Simulation summary

| Crystal | Symmetry | Case | Theory | Remark | Result |
|---|---|---|---|---|---|
| INaO6Pb2 | #14 | P_O (site 1 of 3), substitution level 1/24 | DFT-PBEsol | - | substitution energy 4.64 eV |
| Y2PdAs2 | P63mc | (10-10) surface, 7.4 Å film | PET-OMat-S (machine-learned potential) | - | surface energy γ 1.34 J m-2 |
| Al3CuLiNiY3 | #190 | - | DFT-PBEsol | - | E_f -0.41 eV per atom |
| Ag3In3Ni4 | #164 | - | v2-sregTM | - | electronic density of states near the Fermi level (within about 0.4 eV) 0.578 states/eV per atom |
| Se3Ti2 | #163 | neutral V_Ti (site 1 of 3), titanium-rich, 40 atoms/cell | DFT-PBEsol | - | E_f 2.79 eV |
| Al8C16SbTi23 | #156 | - | DFT (r2SCAN) | - | electronic density of states near the Fermi level (within about 0.4 eV) 0.315 states/eV per atom |
| Y2RuF2 | I4/mmm | - | DFT-PBEsol | - | compression modulus 119 GPa |
| WAg | Cmme | - | DFT-PBEsol | - | cell volume per atom 16.1 Å³ per atom |
| Al5In | #123 | Zn_Al (site 1 of 3), substitution level 1/20 | DFT (r2SCAN) | doubtful: the k-mesh, or the interpolation on it, may be too coarse | substitution energy 0.16 eV |
| Sc4RhGa3 | P4/mmm | (110) surface, 9.3 Å film | DFT-PBEsol | - | surface energy γ 1.42 J m-2 |
| MnZn2WO6 | R3 | neutral F interstitial, 40-atom cell, from the pure elements | DFT (r2SCAN) | not the ground state | E_f -1.30 eV |
| orthorhombic zinc tin nitride (100) surface | #33 | film thickness 8.8 Å | DFT (r2SCAN) | - | surface energy γ 1.63 J m-2 |